Calculated properties

DFT (PBEsol) gives the band of the rock of SiH2 bonded to two Si (mixed with the wag of H bonded to two Si; motion of the slab's own bonds; one mode per cell) at the reacting site after the step Si2H6(g) → Si2H5* + H* (at the two atoms of one dimer (bare Si and bare Si)) on bare Si(001) slab with the (2×1) reconstruction (2.4 nm² cell) (remark: not checked against measurements; the product may have lower forms) an infrared intensity (per cell, field normal to the surface) of 1.7 km/mol. DFT (PBEsol) gives the band of the umbrella of CH3 bonded to O (mixed with the scissor of CH2 bonded to two C; 3 modes per cell) at the reacting site after the step O-H* + Si(nPr)(OMe)3 → O-Si(nPr)(OMe)2* + MeOH on amorphous SiO₂ slab bearing 4.1 OH per square nanometer of surface (1.5 nm² cell) (remark: not checked against measurements; one small patch, and a learned potential made the glass; the product may have lower forms; rough, from few k-points) an infrared intensity (per cell, summed over both in-plane directions) of 6.2 km/mol.